DFT results

r²SCAN+rVV10 predicts that the reaction Si-O + NH3 → Si-NH2 + H-O of one molecule with one Si-O bond in porous organosilicate glass (SiCOH) with a CH3:Si ratio of 2:3 (Si27C18O45H54 model) (transition state of the attack on Si with 3 O and 1 C neighbours, at one 1.64 Å bond chosen for a low-lying TS, the departing O joined to 2 Si at 131° to the bond) (remark: the glass is a bond-switching model) has a Bader charge on the attacked Si atom of 3.08 e, a net Bader charge on the departing O of -1.55 e, a q_Bader(N of the molecule) of -1.46 e and an AIM charge on the hydrogen atom being transferred of 0.54 e.

r²SCAN+rVV10 gives the reaction Si-F + HF → Si-F + HF of one molecule with one Si-F bond in Si36F8O68 model of FSG (SiOF) containing 7 atom % F (at one 1.58 Å bond picked for a low transition state, with the attacked Si bonded to F at 1.58, O at 1.60, O at 1.61 and O at 1.61 Å, and the leaving F to Si at 1.58 Å, the 1st of 2 such, in the product) (remark: the glass is a bond-switching model) a Bader charge on the attacked Si atom of 3.28 e and a q_Bader(F of the molecule) of -0.84 e.